Calculated properties

AcLiPb2Se4 [I4/mmm] | WC | calculated minimum direct band gap 0.730 eV
GePbS6Se2Zr2 [Cm], at 3 GPa | HSE06+D3(BJ) | calculated minimum direct band gap 1.183 eV